Simulation summary

formula  space group  system  expt.  functional  remark  result
NbCo2B2(010) slab  Cmc21  thickness t = 19.0 Å  -  r2SCAN  -  density of states within about 0.2 eV of the Fermi energy 0.674 states/eV per atom
YMnGe  P4/nmm  -  -  PBEsol+DMFT  -  max. long-lived d moment (PM state) 2.509 μ_B; maximum instantaneous local moment of a d shell 2.975 μ_B
Ni6In2SnSb  P-6m2  -  -  r2SCAN  -  a-axis lattice constant 4.156 Å; length of lattice vector c 10.28 Å
Hg5ZnTe6  P3m1  neutral vacancy on the Hg sublattice (V_{Hg}) (site 5 of 5), 48-atom host supercell, chemical potentials taken from the elemental phases  -  HSE06  doubtful: it includes the strain energy of another functional's geometry  formation enthalpy 2.13 eV
Co2Al3Ga  Pn-3m  -  -  HSE06  doubtful: it includes the strain energy of another functional's geometry  energy relative to the composition-weighted average of CoAl2 and CoGa2 in their Fm-3m forms -4.517 meV atom⁻¹
LiAgC2  P-6m2  (11-20) surface, 9.4 Å film  -  HSE06  -  ionisation energy 6.66 eV
Ti11Sb5  C2  neutral Ti-on-Sb antisite (Ti_{Sb}) (site 2 of 2), supercell of 32 atoms  -  r2SCAN  -  density of states within about 0.4 eV of the Fermi energy 0.958 states/eV per atom
Hf2Ti4In3(100) slab  C2/m  thickness t = 20.7 Å  -  HSE06  -  electron work function 3.91 eV
Ge2TeS3  C2  -  -  MACE-MPA-0 (machine-learned potential)  -  polycrystalline shear wave velocity 1.860 km/s; elastic Debye temperature θD 202.3 K
BaCaCdPAs  Cmc21  -  -  HSEsol  -  computed energy band gap 1.48 eV
PdAgSn4(101) slab  P4/mmm  thickness t = 7.6 Å  -  r2SCAN  -  computed energy band gap 0.00 eV
HgPtCl6  C2/m  nanosheet, 1 layer thick  -  LDA  -  electron affinity χ 5.57 eV
RuIr3  I4/mmm  -  -  HSE06  -  density of states within about 0.4 eV of the Fermi energy 0.650 states/eV per atom
Al2O3(001) slab  P21/c  thickness t = 7.5 Å  Al2O3 (phase not stated): mean surface energy = 0.9 J/m²  HSE06  -  specific surface energy 1.24 J/m^2
Ni5AsTe2  I4/mmm  nanosheet, 1 layer thick  -  rVV10  -  density of states within about 0.2 eV of the Fermi energy 0.827 states/eV per atom
Ca6MoO8  I4/mmm  Cu substituting for Ca, 1 in 12  -  PBEsol  -  density of states within about 0.4 eV of the Fermi energy 0.271 states/eV per atom; spin polarization around the Fermi energy 86.36 %; cell spin magnetic moment 3 μ_B; largest local spin magnetic moment μ_spin 1.061 μ_B